Calculated properties

SiGe (F-43m) with Al on 1.56% of the Ge sites (3.7×10²⁰ cm⁻³), ordered alloy, periodic array of neutral dopants, at the undoped r2SCAN lattice, no spin-orbit coupling by LAK on r2SCAN geometries (remark: not checked against measurements) -> p/NA 1
Cd-doped InAs (F-43m, 6.25% of In sites substituted, 1.1×10²¹ cm⁻³), neutral dopants in a periodic supercell, lattice constants fixed at the undoped r2SCAN+rVV10 values, without SOC by HSE06 on r2SCAN geometries (remark: not checked against measurements) -> p/NA 1, calculated energy gap of the pure host crystal 0.377 eV
3C polytype of SiC (F-43m) in which aluminum substitutes for 0.926% of the silicon atoms (4.5×10²⁰ dopants per cm³), periodic charge-neutral doping, pristine r2SCAN lattice constants, SOC not included by TASK on r2SCAN geometries (remark: not checked against measurements) -> p/NA 1
2H-MoTe2 (space group P63/mmc) doped with 1.6×10²¹ cm⁻³ niobium occupying 12.5% of the molybdenum sites, bulk layered material, ordered neutral dopants, lattice constants fixed at pristine r2SCAN+rVV10 values, SOC neglected by LAK on r2SCAN+rVV10 geometries (remark: not checked against measurements) -> p/NA 1
Ge:In (Fd-3m, [In] = 6.8×10²⁰ cm⁻³, 1.56% of Ge sites), periodic neutral impurities, r2SCAN lattice of the undoped host, spin-orbit coupling neglected, conduction band minimum taken at the L point by DFT (r2SCAN) (remark: not checked against measurements) -> p/NA 1
Ga-doped SiGe (F-43m, 3.7×10²⁰ cm⁻³, 1.56% of Ge sites substituted), ordered alloy, neutral dopants in a periodic supercell, undoped r2SCAN lattice parameters, without SOC by LAK on r2SCAN geometries (remark: not checked against measurements) -> p/NA 1
Be-doped InP (F-43m, 7.3×10²⁰ cm⁻³, 3.7% of In sites substituted), neutral dopants in a periodic supercell, lattice constants fixed at the undoped r2SCAN+rVV10 values, without SOC by TASK on r2SCAN geometries (remark: not checked against measurements) -> p/NA 1
hexagonal 2H-WS2 (P63/mmc) with S sites 2.08% occupied by P (7.7×10²⁰ dopants/cm³), bulk layered material, ordered neutral dopants, lattice constants fixed at pristine r2SCAN+rVV10 values, SOC neglected by r2SCAN on r2SCAN+rVV10 geometries (remark: not checked against measurements) -> p/NA 1
Si (Fd-3m) with Ga on 1.56% of the Si sites (7.7×10²⁰ cm⁻³), periodic array of neutral dopants, at the undoped r2SCAN lattice, no spin-orbit coupling by HSE06 on r2SCAN geometries (remark: not checked against measurements) -> p/NA 1, calculated energy gap of the pure host crystal 1.142 eV
C-doped InP (F-43m, 6.1×10²⁰ cm⁻³, 3.12% of P sites substituted), neutral dopants in a periodic supercell, lattice constants fixed at the undoped r2SCAN+rVV10 values, without SOC by LAK on r2SCAN geometries (remark: not checked against measurements) -> p/NA 1
2H-MoS2 (space group P63/mmc) doped with 2.3×10²¹ cm⁻³ phosphorus occupying 6.25% of the sulfur sites, bulk layered material, ordered neutral dopants, lattice constants fixed at pristine r2SCAN+rVV10 values, SOC neglected by TASK on r2SCAN+rVV10 geometries (remark: not checked against measurements) -> p/NA 1
hexagonal 2H-MoSe2 (P63/mmc) with Mo sites 3.12% occupied by Ta (5.0×10²⁰ dopants/cm³), bulk layered material, ordered neutral dopants, lattice constants fixed at pristine r2SCAN+rVV10 values, SOC neglected by TASK on r2SCAN+rVV10 geometries (remark: not checked against measurements) -> p/NA 1
Be-doped GaAs (F-43m, 6.25% of Ga sites substituted, 1.4×10²¹ cm⁻³), periodic charge-neutral doping, pristine r2SCAN lattice constants, SOC not included by LAK on r2SCAN geometries (remark: not checked against measurements) -> p/NA 1
B-doped Si3Ge (P-4m2, 1.5×10²¹ cm⁻³, 12.5% of Ge sites substituted), ordered alloy, neutral dopants in a periodic supercell, undoped r2SCAN lattice parameters, without SOC by LAK on r2SCAN geometries (remark: not checked against measurements) -> p/NA 1
Al-doped Si3Ge (P-4m2, 1.5×10²¹ cm⁻³, 12.5% of Ge sites substituted), ordered alloy, neutral dopants in a periodic supercell, undoped r2SCAN lattice parameters, without SOC by DFT (r2SCAN) (remark: not checked against measurements) -> p/NA 1
hexagonal 2H-WS2 (P63/mmc) with W sites 3.12% occupied by Nb (5.7×10²⁰ dopants/cm³), bulk layered material, ordered neutral dopants, lattice constants fixed at pristine r2SCAN+rVV10 values, SOC neglected by TASK on r2SCAN+rVV10 geometries (remark: not checked against measurements) -> p/NA 1
Ga-doped Si3Ge (P-4m2, 1.5×10²¹ cm⁻³, 12.5% of Ge sites substituted), ordered alloy, neutral dopants in a periodic supercell, undoped r2SCAN lattice parameters, without SOC by DFT (r2SCAN) (remark: not checked against measurements) -> p/NA 1
InAs (F-43m) with Zn on 6.25% of the In sites (1.1×10²¹ cm⁻³), periodic array of neutral dopants, at the undoped r2SCAN+rVV10 lattice, no spin-orbit coupling by LAK on r2SCAN geometries (remark: not checked against measurements) -> p/NA 1
Ge:B (Fd-3m, [B] = 3.4×10²⁰ cm⁻³, 0.781% of Ge sites), periodic neutral impurities, r2SCAN lattice of the undoped host, spin-orbit coupling neglected, conduction band minimum taken at the L point by DFT (r2SCAN) (remark: not checked against measurements) -> p/NA 1
In-doped Si3Ge (P-4m2, 1.5×10²¹ cm⁻³, 4.17% of Si sites substituted), ordered alloy, periodic array of neutral dopants, site beside 2 Si and 2 Ge, at the undoped r2SCAN lattice, site symmetry mm2, no spin-orbit coupling by DFT (r2SCAN) (remark: not checked against measurements; another form is close in energy, and other methods may prefer it) -> p/NA 1
3C-SiC:B (F-43m, [B] = 1.5×10²¹ cm⁻³, 3.12% of Si sites), periodic charge-neutral doping, pristine r2SCAN lattice constants, SOC not included by TASK on r2SCAN geometries (remark: not checked against measurements) -> p/NA 1
Be-doped InAs (F-43m, 5.6×10²⁰ cm⁻³, 3.12% of In sites substituted), neutral dopants in a periodic supercell, lattice constants fixed at the undoped r2SCAN+rVV10 values, without SOC by LAK on r2SCAN geometries (remark: not checked against measurements) -> p/NA 1
Cd-doped InAs (F-43m, 5.6×10²⁰ cm⁻³, 3.12% of In sites substituted), neutral dopants in a periodic supercell, lattice constants fixed at the undoped r2SCAN+rVV10 values, without SOC by TASK on r2SCAN geometries (remark: not checked against measurements) -> p/NA 1
Si:In (Fd-3m, [In] = 7.7×10²⁰ cm⁻³, 1.56% of Si sites), periodic charge-neutral doping, pristine r2SCAN lattice constants, SOC not included by HSE06 on r2SCAN geometries (remark: not checked against measurements) -> p/NA 1, calculated energy gap of the pure host crystal 1.142 eV
Ge:B (Fd-3m, [B] = 6.8×10²⁰ cm⁻³, 1.56% of Ge sites), periodic neutral impurities, r2SCAN lattice of the undoped host, spin-orbit coupling neglected, conduction band minimum taken at the L point by HSE06 on r2SCAN geometries (remark: not checked against measurements) -> p/NA 1
InP (F-43m) with Cd on 6.25% of the In sites (1.2×10²¹ cm⁻³), periodic array of neutral dopants, at the undoped r2SCAN+rVV10 lattice, no spin-orbit coupling by HSE06 on r2SCAN geometries (remark: not checked against measurements) -> p/NA 1, calculated energy gap of the pure host crystal 1.389 eV
Ge:Ga (Fd-3m, [Ga] = 2.0×10²⁰ cm⁻³, 0.463% of Ge sites), periodic neutral impurities, r2SCAN lattice of the undoped host, spin-orbit coupling neglected, conduction band minimum taken at the L point by DFT (r2SCAN) (remark: not checked against measurements) -> p/NA 1
hexagonal 2H-WS2 (P63/mmc) with S sites 1.56% occupied by P (5.7×10²⁰ dopants/cm³), bulk layered material, ordered neutral dopants, lattice constants fixed at pristine r2SCAN+rVV10 values, SOC neglected by TASK on r2SCAN+rVV10 geometries (remark: not checked against measurements) -> p/NA 1
C-doped GaAs (F-43m, 6.25% of As sites substituted, 1.4×10²¹ cm⁻³), periodic charge-neutral doping, pristine r2SCAN lattice constants, SOC not included by HSE06 on r2SCAN geometries (remark: not checked against measurements) -> p/NA 1, calculated energy gap of the pure host crystal 1.300 eV
2H-MoS2 (space group P63/mmc) doped with 2.3×10²¹ cm⁻³ vanadium occupying 12.5% of the molybdenum sites, bulk layered material, ordered neutral dopants, lattice constants fixed at pristine r2SCAN+rVV10 values, SOC neglected by LAK on r2SCAN+rVV10 geometries (remark: not checked against measurements) -> p/NA 1
P63mc phase of GaN incorporating 1.2×10²¹ Zn atoms per cm³ in place of 2.78% of its Ga atoms, periodic charge-neutral doping, pristine r2SCAN lattice constants, SOC not included by LAK on r2SCAN geometries (remark: not checked against measurements; one dopant per cell can't show mixed charge states) -> p/NA 1